- α-cristobalite SiO2(101) surface with 4.9 NH2/nm², band of the antisymmetric N-H stretch of NH2 bonded to Si (4 modes per cell) at the reacting site after the step N-H* + HfCl4 → N-HfCl3* + HCl, 1.6 nm² per periodic cell: r²SCAN+rVV10 (remark: such values missed their lab check in r2SCAN+rVV10; one of several forms of this termination; the product may have lower forms) mean harmonic wavenumber weighted by IR intensity 3575 cm^-1, anharmonic wavenumber estimated from a Morse potential 3417 cm^-1, ν̃_harm with H replaced by ²H 2632 cm^-1
- diamond cubic elemental silicon [Fd-3m], complex of a substitutional C atom and a Cr interstitial defect, charge 0, Cs symmetry, local vibrational mode: the highest of 2 found about its light atoms: HSE06 at r²SCAN's lattice (remark: further local modes may be missing) harmonic frequency calculated in the 64-atom host supercell with one k-point 735 cm^-1